Task: estimate the optPBE-vdW result for VZrPt$_2$S$_8$ (space group P3m1).
Answer: density of states within about 0.4 eV of the Fermi level 0.310 states/eV per atom, spin polarisation near the Fermi level 62.04 % and largest spin moment on one atom 1.201 μB

Task: estimate the r²SCAN result for Co$_2$Ru$_4$Ni$_6$Cu$_3$ (space group C2/m) (-2.25% uniaxial strain along [010], other dimensions held).
Answer: density of states within about 0.4 eV of the Fermi level 0.925 states/eV per atom, spin polarisation near the Fermi level -29.21 % and largest spin moment on one atom 1.633 μB

Task: estimate the HSEsol result for MnAu$_8$Cu$_2$ (space group C2/m) (+0.75% biaxial strain in the (100) plane).
Answer: density of states within about 0.4 eV of the Fermi level 0.243 states/eV per atom, spin polarisation near the Fermi level -1.78 % and largest spin moment on one atom 4.479 μB

Task: estimate the HSE06 result for La5Cd2Sn (space group I4/mcm).
Answer: density of states within about 0.4 eV of the Fermi level 0.964 states/eV per atom

Q: What does r²SCAN+rVV10 give for Y$_3$Co$_7$Pt$_2$ (space group R$\bar{3}$m)?
A: The density of states within about 0.4 eV of the Fermi level is 0.854 states/eV per atom, the spin polarisation near the Fermi level is -56.04 % and the largest spin moment on one atom is 1.726 μB.

Task: estimate the PBEsol result for FeRuCu$_2$O$_8$ (space group I$\bar{4}$).
Answer: density of states within about 0.4 eV of the Fermi level 0.447 states/eV per atom, spin polarisation near the Fermi level 20.45 % and largest spin moment on one atom 0.750 μB

Q: What does LDA give for Sc$_2$Pd$_9$Ga (space group P4/mmm)?
A: The density of states within about 0.4 eV of the Fermi level is 0.657 states/eV per atom.

Task: estimate the r²SCAN result for NbCu2CoAl2 (space group Pmma) (on the lattice of NbRu2CoAl2).
Answer: density of states within about 0.4 eV of the Fermi level 0.498 states/eV per atom, spin polarisation near the Fermi level -2.47 % and largest spin moment on one atom 0.989 μB

Task: estimate the HSE06 result for Ta$_2$Sn$_3$Te$_{10}$ (space group P$\bar{3}$m1).
Answer: density of states within about 0.4 eV of the Fermi level 0.358 states/eV per atom

Q: What does r²SCAN give for Ag$_2$InSbSe$_4$ (space group Cmme)?
A: The density of states within about 0.4 eV of the Fermi level is 0.212 states/eV per atom and the energy relative to the I-4m2 order is -2.872 meV/atom.

Q: What does vdW-DF give for ordered Sr$_{0.25}$Ca$_{0.75}$HfSb$_2$ (space group R$\bar{3}$m)?
A: The density of states within about 0.4 eV of the Fermi level is 0.235 states/eV per atom.

Task: estimate the HSEsol result for ordered MgPt$_5$As$_{1.5}$P$_{0.5}$ (space group C2).
Answer: density of states within about 0.4 eV of the Fermi level 0.345 states/eV per atom

Task: estimate the rev-vdW-DF2 result for Sb$_3$AsS$_3$ (space group R$\bar{3}$m) (-1.5% biaxial strain in the (0001) plane).
Answer: density of states within about 0.4 eV of the Fermi level 0.133 states/eV per atom, energy relative to the unstrained cell 3.293 meV/atom and mean in-plane stress, positive in tension -1.348 GPa

Task: estimate the r²SCAN+D3(BJ) result for ordered TiSe$_{1.5}$Te$_{0.5}$ (space group P$\bar{6}$m2) (+2.4% uniaxial strain along [0001], other dimensions held).
Answer: density of states within about 0.4 eV of the Fermi level 0.535 states/eV per atom, energy relative to the unstrained cell 0.969 meV/atom and uniaxial stress, positive in tension 0.701 GPa

Q: What does WC give for Ta$_2$HfGe$_3$C$_6$ (space group P3m1)?
A: The density of states within about 0.4 eV of the Fermi level is 0.302 states/eV per atom.

Q: What does r²SCAN give for W$_2$Au$_{10}$Zn$_3$Pd (space group Amm2)?
A: The density of states within about 0.4 eV of the Fermi level is 0.441 states/eV per atom.

Task: estimate the LDA result for ordered Zr$_{0.75}$Hf$_{0.25}$Se$_{0.5}$Te$_{1.5}$ (space group P2/m) (+2.4% biaxial strain in the (010) plane).
Answer: density of states within about 0.4 eV of the Fermi level 0.291 states/eV per atom

Task: estimate the HISS result for CaY$_2$Au$_2$AgIn$_3$ (space group Amm2).
Answer: density of states within about 0.4 eV of the Fermi level 0.368 states/eV per atom

Q: What does LDA give for Fe3Pt8 (space group C2/m)?
A: The density of states within about 0.4 eV of the Fermi level is 1.109 states/eV per atom, the spin polarisation near the Fermi level is -14.41 % and the largest spin moment on one atom is 3.026 μB.

Task: estimate the rVV10 result for triclinic C₁₀H₁₂Cl₂AgN₄O₂ (space group P1̄) (under an applied pressure of 3 GPa) (remark: doubtful: the average over energy may be far from the value at the Fermi level itself, and can even change the other way).
Answer: density of states within about 0.4 eV of the Fermi level 0.088 states/eV per atom

Task: estimate the PBEsol result for ordered Ti$_3$Te$_{0.5}$S$_{0.5}$ (space group Amm2) (Amm2 order with 0% unlike pairs).
Answer: density of states within about 0.4 eV of the Fermi level 0.914 states/eV per atom

Task: estimate the LDA result for HfVSnS$_6$ (space group P3m1) (spins alternating (10-10) planes).
Answer: density of states within about 0.4 eV of the Fermi level 0.397 states/eV per atom and largest spin moment on one atom 0.874 μB

Q: What does HSE06 give for Ir$_2$CoPdSi$_2$ (space group P3m1) (on the lattice of Ir2CoNiSi2)?
A: The density of states within about 0.4 eV of the Fermi level is 0.280 states/eV per atom, the spin polarisation near the Fermi level is -8.71 % and the largest spin moment on one atom is 1.930 μB.

Task: estimate the PBEsol result for Nb$_4$MoSi$_3$C$_8$ (space group P3m1).
Answer: density of states within about 0.4 eV of the Fermi level 0.458 states/eV per atom